Calculated properties

2H-AlN, Zr–Ca defect pair (ZrAl–CaAl), charge +1, spin 1/2, about C1 symmetry, nucleus: Al with 4 N at 1.85 to 1.90 Å, 1.9 Å from the atom with the most spin, the higher in isotropic coupling's size of 2 such; PBEsol on HSE06 geometries (remark: the isotropic part lacks core polarization); ²⁷Al Fermi contact coupling A_iso: -20.0 MHz; ²⁷Al dipolar hyperfine coupling b (A∥ = a_iso + 2b): 0.44 MHz